First-principles data

[PBEsol] orthorhombic MoRu2Co [Pmm2, no. 25]: density of electronic states g(E) within roughly 0.4 eV on either side of the Fermi level = 0.920 states/eV per atom